Compound, Space group, Case, experimental value, Theory, Remark, Result
SrPbGe2O6, Fm-3m, -, -, r²SCAN, -, bulk modulus 193 GPa
wurtzite SiC, -, wurtzite-type initial configuration, "SiC (β, cubic, F-43m): formation enthalpy = -65.3 kJ/mol (298 K)", HSE06, doubtful: it includes the strain energy of another functional's geometry, energy of formation -0.31 eV/atom
Cr7Ga, I4/mmm, -, -, BLYP, doubtful, net moment 0.30 μB/atom
RhIn, C2/m, -, -, PET-OMat-S (machine-learned potential), -, energy of formation -0.30 eV/atom